## monoclinic ordered InP0.25As0.5Sb0.25 in No. 6, neutral native antimony interstitial, 32-atom supercell, elemental reference states
DFT (PBEsol) results
remark: doubtful
defect formation energy: 2.4 eV

## ordered Sn0.5Ge0.5Se2, neutral germanium vacancy in a sheet, 36-atom supercell, elemental reference states
PET-MAD-S 1.6 (machine-learned potential) results
defect formation energy: 1.7 eV